Substitutional Cr on the In site in zinc-blende InSb (#216) was studied in r2SCAN+rVV10, where its number of unpaired electrons in the 0 charge state equals 3 and its μ_Cr in the PAW sphere at defect charge state q = 0 equals 3.26 Bohr magnetons.
Interstitial Zn in zinc-blende GaP was studied in r2SCAN (remark: a lower state may be missing; the guest may have taken a host atom's site), where its number of unpaired electrons in the 0 charge state equals 0.0.